K₅Cl₄I [R3̄m] by PET-OMat-S (machine-learned potential) => heat of formation -1.99 eV per atom
GdSO4F [Pnma] by PBE+U => average volume per atom 14.1 Å³/atom
MoHfS₄ [P6̄m2], fixed MoReS₄ cell by PBE+D3(BJ) => average nearest-neighbour interatomic distance 2.428 Å, mean distance between the hafnium site and the 6 closest atoms 2.463 Å
Ga₄Al₂P₃As₃ [P3m1], +1% axial strain in the [112̄0] direction by LDA => conduction-band effective mass 0.11 m0